First-principles data

Task: estimate the HSE result for a Ge vacancy with added H near the interface of pseudomorphic Si0.5Ge0.5 on Si(001) (3.5 Å from interface 1 on the Si0.5Ge0.5 side) (remark: one site in one model).
Answer: net spin moment (charge state 0) 1 μB, length of the H atom's shortest bond, to Si (charge state 0) 1.490 Å, intrinsic atomic orbital (IAO) charge of the H atom (charge state 0) -0.08 e and largest Hirshfeld spin of one atom, on Si (charge state 0) 0.45 μB

Task: estimate the HSE result for a B_Si substituent at a Si dangling-bond site with three N back-bonds near the Si3N4/polar-GaN interfaces (depth 1.0 Å in a-Si3N4 from interface 2 with the N face (000-1) of GaN) (remark: one site in one model).
Answer: net spin moment (charge state 0) 0.00 μB, length of the B atom's shortest bond, to N (charge state 0) 1.484 Å and intrinsic atomic orbital (IAO) charge of the B atom (charge state 0) 0.45 e

Task: estimate the HSE result for an H interstitial near where SiO2 meets the (1-100) face of GaN (in GaN, 5.3 Å from interface 1, +1 charge state attached to 1 N, -1 charge state attached to 3 Ga) (remark: one site in one model).
Answer: net spin moment (charge state 0) 1 μB, intrinsic atomic orbital (IAO) charge of the H atom (charge state 0) 0.05 e and largest Hirshfeld spin of one atom, on H (charge state 0) 0.35 μB

Q: What does HSE give for an N vacancy near the interface of Si2N2O on Si(001) (0.4 Å into the amorphous Si2N2O from interface 1, at a site bonded to 3 Si) (remark: one site in one model)?
A: The net spin moment (charge state -1) is 0.00 μB and the shortest distance across the vacancy, Si-Si (charge state -1) is 2.42 Å.

Q: What does HSE give for oxygen-vacancy–nitrogen complex near the interface of an amorphous HfO2 film on amorphous In2O3 (depth in a-HfO2 = 2.0 Å, relative to interface 1) (remark: one site in one model; the defect moves or rebonds away from this site)?
A: The net spin moment (charge state +3) is 0.00 μB, the length of the N atom's shortest bond, to O (charge state +3) is 1.429 Å and the intrinsic atomic orbital (IAO) charge of the N atom (charge state +3) is -0.16 e.

Q: What does HSE give for an N vacancy near the SiO2/polar-Al0.25Ga0.75N interfaces (5.9 Å into the Al0.25Ga0.75N from interface 2 (N-face (000-1) Al0.25Ga0.75N against SiO2), site bonded to 2 Al + 2 Ga) (remark: one site in one model)?
A: The net spin moment (charge state +1) is 0.00 μB and the shortest distance across the vacancy, Ga-Ga (charge state +1) is 3.11 Å.

Task: estimate the HSE06+D3(BJ) result for interstitial H near the interface of amorphous HfO2 on monolayer WS2 (5.6 Å into the amorphous HfO2 from interface 2, bonded to 1 O at charge +1, bonded to 3 Hf at charge -1) (remark: one site in one model; the H stays a proton, with its electrons on the stack's own atoms).
Answer: net spin moment (charge state 0) 1 μB, length of the H atom's shortest bond, to O (charge state 0) 1.029 Å, intrinsic atomic orbital (IAO) charge of the H atom (charge state 0) 0.24 e and largest Hirshfeld spin of one atom, on Hf (charge state 0) 0.24 μB

Task: estimate the HSE result for interstitial O near the interface of amorphous Al2O3 on amorphous InGa3Zn2O8 (2.2 Å into the amorphous InGa3Zn2O8 from interface 1, bonded to 1 Al + 1 In + 1 Zn at charge +2, bonded to 2 Al + 1 Ga + 1 Zn at charge -2) (remark: one site in one model).
Answer: net spin moment (charge state 0) 0.00 μB, length of the O atom's shortest bond, to O (charge state 0) 1.491 Å and intrinsic atomic orbital (IAO) charge of the O atom (charge state 0) -0.49 e